Simulation summary

According to HSE06 hybrid DFT, aluminum on the silicon site (Al(Si)) in orthorhombic Hf4SiN2 (space group Cmcm, no. 63) (1 in 4) has a near-Fermi-level density of states (DOS, window half-width ≈ 0.4 eV) of 0.313 states/eV per atom.
At the DFT (PBEsol) level, a (110) slab of tetragonal Ti3MoNi2 (space group P4/mmm, no. 123) (6.6 Å film) shows a near-Fermi-level density of states (DOS, window half-width ≈ 0.2 eV) of 1.288 states/eV per atom.